| Compound | Case | Method | Remark | E_form from 0.5 perovskite-type CaTiO3 and 0.5 perovskite-type CaHfO3 [meV per formula unit] |
|---|---|---|---|---|
| a (111) superlattice of perovskite CaTiO3 and CaHfO3 | 1 and 1 cation planes in turn, stress-free | LDA | not checked against measurements | 62.8 |